First-principles data

DFT (LDA) run on Sc/Nb co-substituted Pca2₁ HfO₂ (Sc on 6.25% of cation sites, Nb on 6.25% of cation sites), σ = 0, Hf₂₈Sc₂Nb₂O₆₄ SQS (one configuration), homogeneous P reversal through Pbcm, O anions traversing the metal planes (remark: the same calculation in r2SCAN+rVV10 missed its lab check; real films switch at far lower fields) finished: intrinsic coercive field from the path's steepest slope (forward) = 18.2 MV/cm, intrinsic coercive field from the path's steepest slope (backward) = 18.0 MV/cm
rev-vdW-DF2 run on SiIN(CH₃)₂(ads) → SiN(CH₃)₂(ads) + I(ads) on Si-terminated C54-phase TiSi₂(111) finished: Si-I distance in the transition state (breaking bond) = 3.34 Å, magnitude of the transition state's imaginary frequency (rigid slab) = 24 cm-1, net Bader charge on the adsorbate in the transition state = -0.36 e, zero-point correction to the forward barrier = -0.03 eV
DFT-r2SCAN run on amorphous InGaZnO4, H atom (of a hydroxyl; nearest O at 0.978 and 2.25 Å; its O has Ga at 1.93 Å (which has 4 O), Ga at 1.95 Å (5 O)) at interstitial H (charge +1; as a hydroxyl; nearest metals Ga at 2.4 Å, Ga at 2.5 Å, Zn at 2.7 Å, Ga at 3.0 Å and Ga at 3.1 Å) (remark: such values missed their lab check, which had only other elements; a learned potential made the glass) finished: quadrupole coupling C_Q of ²H = 0.261 MHz, field-gradient asymmetry η = 0.08
r2SCAN+rVV10 run on (0001)-oriented LaF₃ surface, reaction La* + 3 F* + 2 NMe3(g) → La vacancy + LaF3(NMe3)2(g) at a top La atom (originally bonded to 9 F), surface unit cell of 1.33 nm² (remark: not checked against measurements) finished: overall reaction energy per atom removed = 4.22 eV